{"formula": "TaHfTe4", "sg": "No. 10", "xc": "PBE+D3(BJ)", "density ρ [g/cc]": 8.996, "average nearest-neighbor distance [Å]": 2.813, "cell length a [Å]": 6.504, "unit-cell edge length b [Å]": 3.752, "cell length c [Å]": 6.580, "β (conventional cell) [°]": 90.08}
{"formula": "BaMnPd2", "sg": "No. 123", "xc": "DFT (PBEsol)", "density ρ [g/cc]": 8.358, "cell length a [Å]": 3.313, "cell length c [Å]": 7.334, "avg. NN distance at the Pd site (5 neighbors) [Å]": 2.708}
{"formula": "PbSiSb2", "sg": "No. 156", "xc": "DFT (PBEsol)", "density ρ [g/cc]": 6.258, "average nearest-neighbor distance [Å]": 2.769, "cell length a [Å]": 4.671, "cell length c [Å]": 6.722, "mean distance between the Sb site and its first-shell neighbors [Å]": 2.710}
{"formula": "ScLuO3", "sg": "No. 140", "xc": "DFT (PBEsol)", "density ρ [g/cc]": 6.949, "average nearest-neighbor distance [Å]": 2.129, "cell length a [Å]": 5.660, "cell length c [Å]": 7.994, "avg. NN distance at the Sc site (4 neighbors) [Å]": 2.322}
{"formula": "Hf2Nb2MoC5", "sg": "R-3m", "xc": "DFT (PBE)", "density ρ [g/cc]": 10.04, "average nearest-neighbor distance [Å]": 2.250, "cell length a [Å]": 3.204, "cell length c [Å]": 39.01, "avg. NN distance at the Hf site (6 neighbors) [Å]": 2.298}
{"formula": "MnFe2CoNi8", "sg": "No. 47", "xc": "DFT (LDA)", "density ρ [g/cc]": 9.350, "average nearest-neighbor distance [Å]": 2.425, "cell length a [Å]": 3.437, "unit-cell edge length b [Å]": 3.480, "cell length c [Å]": 10.32, "avg. NN distance at the Co site (12 neighbors) [Å]": 2.432}
{"formula": "cadmium(II) chloride", "sg": "No. 164", "measured": "CdCl2 (R-3m): density = 4.05 g/cm³ (given as relative density)", "xc": "PBE+D3(BJ)", "density ρ [g/cc]": 4.048, "average nearest-neighbor distance [Å]": 2.652, "cell length a [Å]": 3.855, "closest interatomic contact involving cadmium [Å]": 2.652}
{"formula": "CuScS2", "sg": "Pmn21", "xc": "DFT (PBE)", "density ρ [g/cc]": 3.400, "average nearest-neighbor distance [Å]": 2.344, "cell length a [Å]": 4.028, "unit-cell edge length b [Å]": 7.571, "cell length c [Å]": 5.529, "avg. NN distance at the Sc site (4 neighbors) [Å]": 2.470}
{"formula": "ScNbO4", "sg": "P-4m2", "xc": "DFT (r2SCAN)", "density ρ [g/cc]": 5.275, "average nearest-neighbor distance [Å]": 2.010, "cell length a [Å]": 3.496, "cell length c [Å]": 5.201, "avg. NN distance at the Sc site (4 neighbors) [Å]": 2.050}
{"formula": "KSn2Cl5", "sg": "I4/mcm", "xc": "DFT (r2SCAN)", "density ρ [g/cc]": 3.352, "average nearest-neighbor distance [Å]": 2.730, "cell length a [Å]": 8.016, "cell length c [Å]": 14.00, "mean distance between the Cl site and its first-shell neighbors [Å]": 2.770}
{"formula": "ScBN2", "sg": "No. 187", "xc": "r2SCAN+rVV10", "density ρ [g/cc]": 2.388, "average nearest-neighbor distance [Å]": 1.829, "cell length a [Å]": 3.168, "avg. NN distance at the Sc site (3 neighbors) [Å]": 1.829}
{"formula": "YScInN3", "sg": "No. 44", "xc": "DFT (PBEsol)", "density ρ [g/cc]": 6.329, "average nearest-neighbor distance [Å]": 2.284, "cell length a [Å]": 3.309, "unit-cell edge length b [Å]": 4.694, "cell length c [Å]": 9.822, "avg. NN distance at the In site (6 neighbors) [Å]": 2.361}
{"formula": "rock-salt scandium mononitride", "case": "(001) in-plane biaxial strain of -2.25%", "measured": "unstrained ScN (NaCl type, Fm-3m): density = 4.34 g/cm³ (298 K)", "xc": "DFT (PBE)", "density ρ [g/cc]": 4.424, "average nearest-neighbor distance [Å]": 2.202, "shortest N–neighbor distance in the first coordination shell [Å]": 2.202, "longest N–neighbour distance in the first coordination sphere [Å]": 2.281, "strain along the (001) plane normal [%]": 1.251}
{"formula": "Al3BSb4", "sg": "No. 215", "case": "uniaxial strain ε = -2% along [001]", "xc": "DFT (PBE)", "density ρ [g/cc]": 4.489, "average nearest-neighbor distance [Å]": 2.484, "shortest Sb–neighbor distance in the first coordination shell [Å]": 2.371, "longest Sb–neighbour distance in the first coordination sphere [Å]": 2.678, "mean lateral strain ε_lat [%]": 0.669}
{"formula": "Mg4PbP2Sb2", "sg": "No. 123", "xc": "DFT (r2SCAN)", "density ρ [g/cc]": 4.197, "average nearest-neighbor distance [Å]": 2.679, "cell length a [Å]": 4.546, "cell length c [Å]": 11.68, "mean distance between the Sb site and its first-shell neighbors [Å]": 3.028}
{"formula": "Sr3Ru2S7", "sg": "No. 12", "xc": "DFT (PBEsol)", "density ρ [g/cc]": 4.590, "average nearest-neighbor distance [Å]": 2.486, "cell length a [Å]": 6.170, "unit-cell edge length b [Å]": 6.301, "cell length c [Å]": 13.16, "β (conventional cell) [°]": 102.9}
{"formula": "CdSiSb2", "sg": "No. 123", "xc": "DFT (PBEsol)", "density ρ [g/cc]": 7.080, "average nearest-neighbor distance [Å]": 3.017, "cell length a [Å]": 3.455, "cell length c [Å]": 7.546, "avg. NN distance at the Cd site (8 neighbors) [Å]": 3.244}
{"formula": "Hf2SeSCl4", "sg": "No. 123", "xc": "DFT (PBE)", "density ρ [g/cc]": 3.975, "average nearest-neighbor distance [Å]": 2.498, "cell length a [Å]": 5.063, "cell length c [Å]": 19.88, "avg. NN distance at the Cl site (2 neighbors) [Å]": 2.531}
{"formula": "Sn2ZnO3", "sg": "No. 71", "xc": "DFT (PBE)", "density ρ [g/cc]": 6.035, "average nearest-neighbor distance [Å]": 2.156, "cell length a [Å]": 3.138, "unit-cell edge length b [Å]": 4.340, "cell length c [Å]": 14.17, "avg. NN distance at the Sn site (6 neighbors) [Å]": 2.602}
{"formula": "WTiMo2S8", "sg": "Pm", "xc": "PBE+D3(BJ)", "density ρ [g/cc]": 5.309, "average nearest-neighbor distance [Å]": 2.406, "cell length a [Å]": 5.645, "unit-cell edge length b [Å]": 3.206, "cell length c [Å]": 11.88, "β (conventional cell) [°]": 98.46}
{"formula": "Ge3Si7", "sg": "I-4m2", "xc": "DFT (r2SCAN)", "density ρ [g/cc]": 3.301, "average nearest-neighbor distance [Å]": 2.377, "cell length a [Å]": 3.893, "cell length c [Å]": 27.52, "avg. NN distance at the Ge site (4 neighbors) [Å]": 2.416}
{"formula": "Zn3PBi", "sg": "No. 25", "xc": "DFT (PBEsol)", "density ρ [g/cc]": 6.718, "average nearest-neighbor distance [Å]": 2.508, "cell length a [Å]": 3.896, "unit-cell edge length b [Å]": 4.198, "cell length c [Å]": 6.591, "avg. NN distance at the Bi site (6 neighbors) [Å]": 2.796}
{"formula": "SiSb", "sg": "P-6m2", "xc": "DFT (PBEsol)", "density ρ [g/cc]": 5.854, "average nearest-neighbor distance [Å]": 3.078, "cell length a [Å]": 3.141, "cell length c [Å]": 4.974, "avg. NN distance at the Si site (12 neighbors) [Å]": 3.110}
{"formula": "delta-hafnium mononitride", "case": "(001) in-plane biaxial strain of -2.4%", "measured": "unstrained HfN (Fm-3m): density = 14 g/cm³ (theoretical density)", "xc": "DFT (PBE)", "density ρ [g/cc]": 14.26, "average nearest-neighbor distance [Å]": 2.213, "shortest N–neighbor distance in the first coordination shell [Å]": 2.213, "longest N–neighbour distance in the first coordination sphere [Å]": 2.289, "strain along the (001) plane normal [%]": 0.940}
{"formula": "In4TeSe2S", "sg": "No. 156", "case": "P3m1 atomic arrangement with 12% mixed pairs", "xc": "PBE+D3(BJ)", "density ρ [g/cc]": 5.357, "average nearest-neighbor distance [Å]": 2.680, "cell length a [Å]": 4.070, "cell length c [Å]": 33.56}
{"formula": "NaBaHfBiO6", "sg": "No. 216", "xc": "DFT (r2SCAN)", "density ρ [g/cc]": 7.495, "average nearest-neighbor distance [Å]": 2.240, "cell length a [Å]": 8.294, "avg. NN distance at the Hf site (6 neighbors) [Å]": 2.064}
{"formula": "ordered Hf0.5Ti0.5B", "sg": "No. 166", "xc": "DFT (PBE)", "density ρ [g/cc]": 7.996, "average nearest-neighbor distance [Å]": 2.313, "cell length a [Å]": 3.330, "cell length c [Å]": 16.09, "avg. NN distance at the B site (6 neighbors) [Å]": 2.346}
{"formula": "lacunar spinel Mo4AlS8", "sg": "No. 216", "case": "(001) in-plane biaxial strain of +0.75%", "xc": "DFT (PBEsol)", "density ρ [g/cc]": 4.875, "average nearest-neighbor distance [Å]": 2.312, "shortest Al–neighbor distance in the first coordination shell [Å]": 2.275, "longest Al–neighbour distance in the first coordination sphere [Å]": 2.275, "strain along the (001) plane normal [%]": -0.704}
{"formula": "SnHfSiO6", "sg": "No. 17", "case": "P2221 atomic arrangement with 0% mixed pairs", "xc": "DFT (PBE)", "density ρ [g/cc]": 3.829, "average nearest-neighbor distance [Å]": 1.771, "cell length a [Å]": 6.352, "unit-cell edge length b [Å]": 9.710, "cell length c [Å]": 5.924}
{"formula": "BaSrZr2O6", "sg": "P4/mmm", "xc": "DFT (PBEsol)", "density ρ [g/cc]": 5.841, "average nearest-neighbor distance [Å]": 2.239, "cell length a [Å]": 4.152, "cell length c [Å]": 8.302, "avg. NN distance at the Zr site (6 neighbors) [Å]": 2.076}
{"formula": "Sr2HfZrO6", "sg": "No. 38", "xc": "DFT (LDA)", "density ρ [g/cc]": 6.578, "average nearest-neighbor distance [Å]": 2.136, "cell length a [Å]": 8.156, "unit-cell edge length b [Å]": 5.764, "cell length c [Å]": 5.810, "avg. NN distance at the Zr site (4 neighbors) [Å]": 2.034}
{"formula": "Y3InN4", "sg": "I4/mmm", "xc": "DFT (PBEsol)", "density ρ [g/cc]": 6.508, "average nearest-neighbor distance [Å]": 2.387, "cell length a [Å]": 4.821, "cell length c [Å]": 9.607, "avg. NN distance at the Y site (6 neighbors) [Å]": 2.403}